Calculated properties

Q: What does r²SCAN+rVV10 give for the etch step (*O)3SiF + HF(g) → (*O)2SiF2 + *OH (HF breaking the Si-O back bond) on amorphous SiO2 with 1.4 free OH per nm² (at the Si that starts bonded to F at 1.58, O at 1.63, O at 1.63 and O at 1.65 Å, whose 1.65 Å bond breaks, 1.45 nm² cell) (remark: one patch of a glass that a learned potential made; one site of one small amorphous model; the surface is metastable, as it has a lower form)?
A: The zero-point energy correction to the adsorption energy prior to reaction is 0.08 eV.

Task: estimate the r²SCAN on r²SCAN+rVV10 geometries result for a C atom (bonded to 2 H, O and C; one of 4 alike) of intact adsorbed Si(OEt)4 on amorphous InGaZnO4 with 6.9 OH groups/nm² (adsorbed at an areal density of 0.86/nm²) (remark: one small patch, and a learned potential made the glass; the surface is metastable, as it has a lower form; partly dissociated, with a bond stretched by over 18%; a bond of the surface opens).
Answer: Bader charge on C in the ground state 0.52 e, final-state partial charge on C from Bader analysis, including the charge of the core hole -0.56 e, Bader electron gain ΔN of the adsorbate in response to core ionization (overestimates the transferred charge) 0.09 and range of initial-state C 1s core-level shifts among like atoms (max − min) 0.18 eV

Q: What does r²SCAN+rVV10 give for a freestanding (001)-oriented HfO2 thin film 6 cation layers thick, cut from the ferroelectric orthorhombic Pca2_1 phase (polar direction c, 26 Å² surface cell with 1 H⁺ attached to the negative face and 1 F⁻ to the positive face) (remark: not checked against measurements; sensitive to the arrangement of H)?
A: The vacuum level difference between the polar faces (positive minus negative) is -0.11 eV.

Q: What does optB88-vdW//r²SCAN+rVV10 give for the reaction Ru(chd)(CO)3 → Ru(chd)(CO)3* (between the inhibitors; Ru(chd)(CO)3 = tricarbonyl(1,3-cyclohexadiene)ruthenium) at a full inhibitor layer of (dimethylamino)trimethylsilane (bound by SiMe3(NMe2) → SiC5H14N* + ½ H2; 1.9 per nm²) on bare Ru(0001) (1.57 nm² cell) (remark: not checked against measurements; the inhibitors move aside, over an unknown barrier)?
A: The ΔE_rxn (separated reactants → adsorbed products) is -2.39 eV.

Task: estimate the HSE06 ΔSCF on r²SCAN+rVV10 geometries result for an O atom (in Cl2HMoO2; bonded to Mo, and to Si of the surface) of reacted MoO2Cl2 (turned into Cl2HMoO2 (with H from the slab, on Si)) on Si(110), with one H on each top Si atom (coverage 0.80 per nm²) (remark: not checked against measurements; other products may be lower; less sure, as electrons probably drifted into a level that the hole pulls down).
Answer: O 1s XPS chemical shift referenced to the O atom bonded to Mo in the free MoO2Cl2 molecule -2.33 eV

Q: What does r²SCAN on r²SCAN+rVV10 geometries give for a Cl atom (bonded to Hf, and to Mo of the surface) of intact adsorbed HfCl4 on Mo(110)-(2×1) with 0.5 ML of O in threefold hollow sites (adsorbed at an areal density of 0.89/nm²) (remark: at best metastable, as a reacted form is lower)?
A: The Bader charge on Cl in the ground state is -0.62 e, the final-state partial charge on Cl from Bader analysis, including the charge of the core hole is -0.03 e and the Bader electron gain ΔN of the adsorbate in response to core ionization (overestimates the transferred charge) is 0.44.

Task: estimate the r²SCAN+rVV10 result for RuO4 adsorbed on a full inhibitor layer of 1-hexyne (bound by BuCCH → C6H9* + ½ H2; 6.1 per nm²) on Cu(111) (clean surface) (simulation cell cross-section 1.48 nm²) (remark: it binds more strongly between the inhibitors; the adsorbed precursor is ionized, so this holds only at about one per cell).
Answer: minimum interatomic distance between O of the adsorbed molecule and H of the inhibitor layer 2.38 Å, z-position of the precursor Ru relative to the top heavy atom of the undisturbed layer 2.9 Å and Q_Bader(adsorbate) -0.51 e

Task: estimate the r²SCAN+rVV10 on rescaled rev-vdW-DF2 geometries result for Ti in place of one Ir atom 2.2 Å below the Ir(111) surface (remark: the same calculation in rev-vdW-DF2 missed its lab check on pure metals).
Answer: ΔE_sub (Ti from Ti(s), Ir to Ir(s)) -3.63 eV and ΔE_seg (this site minus the equivalent site at 4.4 Å depth) -0.72 eV